RPBE//r2SCAN+rVV10 gives the etch step (*CH2)Si(CH3)3 + HCl(g) → *CH3 + SiCl(CH3)3(g) (HCl breaking the last Si-C back bond) on α-cristobalite SiO2(101) with 4.9 single silanols per nm² (1.63 nm² cell) (remark: r2SCAN+rVV10 missed its lab check on barriers) an E(TS) − E(adsorbed reactants) of 1.15 eV, a TS energy relative to isolated reactants of 1.14 eV, a reverse barrier from the adsorbed products of 2.34 eV and a largest forward energy span between any two states of the reaction profile, including desorption of 1.15 eV. binary-encounter-Bethe (BEB) theory on G0W0 levels//ωB97X-D3(BJ) gives gaseous Co(iPr-amd) (name: (N,N'-diisopropylacetamidinato)cobalt) (remark: not checked against measurements) a maximum total ionisation cross section by electron impact of 33.4 Å² and a peak position of the electron-impact ionization cross section of 77 eV. RPBE gives a periodically ordered alloy containing 1 Al_In per 8 In lattice sites in indium phosphide (InP) (#216) (neutral In7AlP8 supercell, space group F-43m, (111)[11-2] shear, all other stress components relaxed) (remark: not checked against measurements; earlier instabilities weren't tested) a theoretical shear strength at the first true-stress peak of 4.56 GPa, a γ_eng at τ_peak of 38.5 % and a relative change in ideal shear strength τ_max vs. the pure host of 3.4 %. PBE0-D3(BJ)/SMD//B3LYP-D4 gives the wet-etch step in which aqueous HF2⁻ breaks the Si-N bond of the SiCN cluster model SiF3-NHCH3 (microsolvated by 3 extra waters, 1 mol/L etchant, associative route) (remark: this method missed its lab check; no saddle was found, so a constrained structure stands in for it; in ωB97M-V/SMD it lies below a neighboring minimum, so is no barrier from that side) a ΔG_TS1 relative to the sum of the isolated reactants (Si–F bond making, T = 25 °C) of 27.4 kJ/mol. r²SCAN predicts that the Mg–H complex (Mg_{Ti}–H_{i}) in anatase titanium dioxide (charge -1, C1 but nearly Cs symmetry, local vibrational mode: the 2nd highest of 2, a bend or wag of H across its bond to O) has a harmonic isotopic shift on replacing ¹⁶O with ¹⁸O at a site 0.97 Å from the defect's H of -2.7 1/cm. r2SCAN+rVV10 predicts that t-phase Hf0.5Zr0.5O2 (P42/nmc) with 12.5% Y (cation-site basis) and 3.12% compensating O vacancies (O-site basis) (film constrained in plane to the (111) net of the polar phase, biaxially strained by -2%, own lowest-energy orientation, alloy modeled by one Hf14Zr14Y4O62 SQS) (remark: this method missed its lab check) has a ΔE relative to the polar Pca2_1 film of -24.1 meV per formula unit. PBEsol on rescaled r2SCAN geometries gives an added chlorine atom in amorphous Mo2C (no ZPVE, mean of per-cell values) (remark: not checked against measurements; an unconverged hop may be higher; for H in metallic glasses such barriers are mostly above the measured ones; a learned potential made the glass) a per-atom permeation barrier relative to gaseous Cl2 of 3.93 eV. HSE06 ΔSCF on r2SCAN+rVV10 geometries gives a Cl atom (in Cl3Ge; bonded to Ge) of reacted GeCl4 (split into Cl3Ge (on O and Zr) and Cl (on Zr)) on ZrO2(-111) (monoclinic, clean surface) (coverage = 0.75/nm2) (remark: its lab check passed, but had no case like this; other products may be lower) a Cl 2p3/2 core-level binding energy (CLBE, from the surface's pre-adsorption vacuum level, aligned to one measured peak) of 205.56 eV. ωB97M-V/SMD//B3LYP-D4 predicts that the first intermediate in the aqueous cleavage of the Si-O bond of Si(OH)F2-OH by two HF (3 further explicit waters, etchant at 1 mol/L, its parts already together, associative path; at this point: adduct) has a Si–O(leaving group) Wiberg bond index of 0.68, an IAO atomic charge at the Si centre of 2.02 e and a leaving-oxygen IAO charge of -0.87 e. r²SCAN gives oxygen vacancy with 2 incorporated hydrogen atoms near the interface of amorphous HfO2 on amorphous SiO2 (at a depth of 5.5 Å in amorphous SiO2 from interface 1) (remark: one site in one model; the passivant doesn't stay bonded at the defect; its depth differs with its charge; not checked against measurements) an Eb (positive = bound) vs. 2 isolated interstitial H atoms 4.0 Å into a-SiO2, EF at the VBM of a-HfO2 of -0.26 eV. RPBE predicts that a Si dangling bond (backed by three Si) near the interface of Al2O3 on Si(001) (0.9 Å into the Si from interface 1, the upper (001) face of Si against Al2O3, total charge 0, reaction: Si-H + NH3 → Si-NH2 + H2) (remark: one path at one site in one model; an end point may not be fully relaxed; more than one step, with one saddle converged; not checked against measurements) has an Ea,rev of 1.49 eV. r²SCAN gives F diffusion along the coincidence interface of Rh(111) with bcc Ta(110) (matched at 6:5 surface cells, rotated by 19.5°, Ta strained by -0.4% and -2.4%) (remark: this method missed its lab check; an idealized interface; metastable, as the host can rebuild around the defect) a Q = E_f + Em along [1-21] (E_f = 0 if no defect must form) of 2.04 eV. r²SCAN predicts that an In atom (bonded to 5 O; to 6 O without the defect; 2.10 Å from the defect) at an O vacancy (charge 0; the missing O was bonded to 3 In; nearest metals In at 1.6 Å, In at 1.9 Å, In at 2.1 Å, In at 3.6 Å and In at 3.6 Å) in amorphous InZnO_x (In/Zn = 5/1) (remark: such values missed their lab check, which had only other elements; a learned potential made the glass) has a C_Q(¹¹⁵In) of -251 MHz and an EFG tensor asymmetry of 0.53. RPBE//rev-vdW-DF2 predicts that the reaction Ru(acac)2(CO)2* → Ru(acac)2(CO)* + CO* on Ru(10-15) (acac: acetylacetonate) (remark: no saddle, as the path falls straight to the products; the top lies below the separated reactants or products) has a maximum energy along the proposed reaction path, relative to the adsorbed reactant of -0.10 eV and a top of the proposed energy profile, with the gas-phase reactant as the zero of energy of -0.45 eV. PBEsol ΔSCF on r2SCAN+rVV10 geometries predicts that an O atom (bonded to H and C) of intact adsorbed EtCOOH on bare Ge(100), with buckled dimers (p(2×2)) (coverage 0.78 per nm²) (remark: less sure, as electrons probably drifted into a level that the hole pulls down) has an O 1s core-level binding energy (CLBE, from the surface's pre-adsorption vacuum level, aligned to one measured peak) of 538.66 eV. PBEsol ΔSCF on r2SCAN+rVV10 geometries gives an O atom (in C5H7O2; bonded to C, and to Y of the surface; accepting an H bond from O) of reacted acetylacetone (enol) (split into C5H7O2 (on Y) and H (on O)) on hydroxylated bixbyite Y2O3(111), with 3.1 bridging OH per nm² (coverage 0.52 per nm²) (remark: not checked against measurements; other products may be lower) a shift in oxygen 1s binding energy from that of oxygen bonded to carbon in acetylacetone vapor of -1.53 eV. binary-encounter-Bethe (BEB) theory on G0W0 levels//ωB97X-D3(BJ) gives gaseous ZnEtPh (name: ethyl(phenyl)zinc) (remark: not checked against measurements) a σ_ion (total, electron impact, 70 eV) of 23.4 Å², a σ_ion (total, electron impact, 100 eV) of 22.8 Å², a σ_ion (total, electron impact, 200 eV) of 18.4 Å², a σ_ion (total, electron impact, 500 eV) of 11.2 Å² and a σ_ion (total, electron impact, 1000 eV) of 6.90 Å². GGA-PBEsol predicts that the band of the bend of SiH bonded to three Si (10 modes per cell) at the reacting site before the step Si-H* + Ir(acac)3 → Si-Ir(acac)2* + Hacac on Si(100)-(2×1), with one H on each dimer atom (1.2 nm² cell) (remark: not checked against measurements; rough, from few k-points) has an in-plane IR intensity per cell (x + y) of 2900 km/mol. PBE0-D3(BJ)//ωB97X-D3(BJ) predicts that the initial complex formed between W(CH3)5(NH2) and NH3 in the gas phase before protolytic cleavage to W(CH3)4(NH2)2 and CH4 (calculated as a singlet) (remark: not checked against measurements) has a relative enthalpy at 298 K (vs. separated reactants) of -31.6 kJ/mol. HSE gives a Ga dangling bond (backed by two As and one O) with Ge in place of the Ga near the interface of Al2O3 on cation-terminated In0.5Ga0.5As(001) (0.3 Å from interface 2 on the In0.5Ga0.5As side, bottom cation-terminated In0.5Ga0.5As(001) surface in contact with Al2O3) (remark: one site in one model; the defect moves or rebonds away from this site; this method missed its lab check) an isotropic hyperfine coupling constant A_iso of the 73Ge nucleus with the most spin density, charge state +1 of -419.0 MHz. HSE06 on r2SCAN geometries gives an O atom (bonded to 3 Ga and 1 Zn; 3.78 Å from the defect) at interstitial H (charge -1; as a hydroxyl; nearest metals Zn at 2.2 Å, Zn at 2.3 Å, Ga at 2.4 Å, Ga at 2.5 Å and Zn at 2.6 Å) in amorphous GaZnO_x (Ga/Zn = 1/1) (remark: such values missed their lab check; a learned potential made the glass; metals trap two of the electrons; includes a lasting rearrangement of the glass; the sign means little, as η is near 1) a nuclear quadrupole coupling constant C_Q of ¹⁷O of 2.81 MHz. rev-vdW-DF2 predicts that AlH(CH3)2* → Al(CH3)2* + H* on Al/Ni-terminated NiAl(110) with 2.4 (Cp) per nm² already adsorbed (slab area 1.64 × 10⁻¹⁴ cm² per cell) (remark: the layer rearranges into a higher form than its reference, and a lower one may exist; the search may have missed a lower arrangement of the layer) has a dTS(Al-H), breaking bond of 2.78 angstrom, a ν_imag of the transition state (magnitude, slab frozen) of 248 1/cm, a net Bader charge of the adsorbate at the transition state of 0.03 e and a ZPVE correction to the forward barrier height of -0.05 eV. PBEsol ΔSCF on HSE06 geometries predicts that an N atom (bonded to 3 Si at 1.66 to 1.73 Å; 2.3 Å from the defect's centre; 3.9 Å into the amorphous Si3N4 from the interface at the N face (000-1) of GaN) at an N vacancy (charge -1; 4.0 Å into the amorphous Si3N4 from the interface at the N face (000-1) of GaN) in a stack of GaN capped with Si3N4 on its polar surfaces (remark: atoms' shifts narrowly missed their lab check; one small model of the interface; a bond of the stack has broken; includes this model's interface dipole) has a N 1s CLS vs. the mean BE in the defect-free GaN interior of -0.75 eV, a nitrogen 1s chemical shift excluding final-state screening, referred to the average photoemission line inside the GaN without the defect of -1.62 eV and a final-state contribution to the N 1s binding-energy shift relative to the mean line inside defect-free GaN of 0.87 eV. PBE0-D3(BJ)//ωB97X-D3(BJ) gives the reactant complex of the gas-phase abstraction Ni(tmeda)Cl2 + OH → Ni(CH3N(CH2)CH2CH2N(CH3)CH3)Cl2 + H2O (doublet; tmeda: tetramethylethylenediamine) (remark: not checked against measurements; spin-contaminated) a relative enthalpy at 298 K (vs. separated reactants) of -98.8 kJ/mol. r²SCAN gives the Ag–Mg complex (AgZn–MgZn) in zinc oxide (ZnO) (in the q = -1 charge state) (remark: such values missed their lab check, which had only other elements) an initial-state Zn 2p BE shift vs. pristine bulk (one atom, 2.8 Å from defect center) of -0.50 eV, an initial-state Zn 2p BE shift vs. pristine bulk (one atom, 4.0 Å from defect center) of -0.42 eV, an initial-state Zn 2p BE shift vs. pristine bulk (one atom, 4.1 Å from defect center) of -0.24 eV, an initial-state EB(defective) − EB(pristine) for Zn 2p, averaged over 2 atoms 4.6 Å from the defect center of -0.26 eV and an initial-state EB(defective) − EB(pristine) for Zn 2p, averaged over 2 atoms 4.7 Å from the defect center of -0.42 eV. r2SCAN with HSE06 band edges predicts that a Si atom occupying an O lattice site (SiO) in rhombohedral lanthanum aluminate (#167) (remark: r2SCAN misplaces the host's 4f levels; an unsure finite-size correction; the host's gap may be too narrow) has a trap level Et − Ev (6+/4+) of 2.54 eV and a trap depth Ec − Et (6+/4+) of 2.78 eV. PBEsol on r2SCAN+rVV10 geometries gives a shorted capacitor of monoclinic (P21/c) HfO2 (001) between RuAl(110) electrodes (8 cation planes thick, clamped to the polar phase's lattice, twofold axis a along the polar phase's long axis, CsCl-type RuAl strained to fit the film, abrupt single-domain model) (remark: not checked against measurements) a strength of the electric field in the film perpendicular to its plane of 0.3 MV/cm. r²SCAN gives a C vacancy near the interface of SiO2 on the polar faces of 4H-SiC (model 3) (1.2 Å into the 4H-SiC from interface 1, the Si face, (0001), of 4H-SiC against SiO2, at a site bonded to 4 Si, Fermi level at the VBM of 4H-SiC, against graphite) (remark: one site in one model; the defect moves or rebonds away from this site; not checked against measurements) a defect formation energy in charge state +2 of 2.31 eV and a defect formation energy in charge state +1 of 3.37 eV. RPBE on r2SCAN geometries predicts that Zr diffusion by exchange with a vacancy in trimolybdenum silicide (Mo3Si) (#223) (substitutional on the Mo site, paired with a Mo vacancy, chemical potentials limited by the elemental phases or spontaneous vacancy formation, competing compounds neglected) (remark: the same calculation in r2SCAN missed its lab check; diffusion in real samples may be far faster) has a Q with thermal equilibrium vacancies (Mo-rich limit) of 4.83 eV and a Q with thermal equilibrium vacancies (Si-rich limit) of 4.42 eV. r²SCAN gives Ru occupying a Si site at the coincidence-site-lattice Σ5 (310)[001] symmetric tilt boundary in fluorite NiSi2 (0.92 nm² per solute atom) (remark: not checked against measurements; may depend strongly on the coverage; the fracture surfaces are metastable; the cut leaves faces that lie above the crystal's plain ones) a Rice-Wang strengthening energy per solute atom (positive = strengthening, negative = embrittling), solute in its most stable site on either fracture surface of 0.64 eV, a change in ideal work of separation per area, solute in its most stable free-surface site on either side of 0.11 J/m^2 and a free surface segregation energy E_seg (bulk NiSi2 substitutional reference, solute in its lowest-energy site on either fracture surface, exothermic negative) of 0.20 eV. HSE06-D3(BJ)//r2SCAN+rVV10 predicts that the reaction O-H* + Ge2H6 → O-GeH3* + GeH4 (first ligand exchange; GeH3 = germyl) on hydroxylated monoclinic HfO2(-111), with 2.3 terminal OH and 2.3 bridging OH per nm² (1.31 nm² cell) (remark: r2SCAN+rVV10 missed its lab check on barriers) has an E(TS) − E(adsorbed reactants) of 1.17 eV, a TS energy relative to isolated reactants of 0.30 eV, a reverse barrier from the adsorbed products of 0.92 eV and a maximum rise in energy from any state to a later one on the full reaction and desorption profile of 1.17 eV. r²SCAN gives O_i point defect near the interface of a-HfO2 on a-InGa3Zn2O8 (depth 0.7 Å from interface 1 into amorphous HfO2, bonded to 1 O (charge +2), to 2 Hf + 2 Zn (charge -2), EF at VBM(a-InGa3Zn2O8), relative to gas-phase O2 molecules) (remark: one site in one model; includes a wider rearrangement of the stack; not converged with the cell's size; not checked against measurements) a defect formation energy in charge state 0 of 0.72 eV.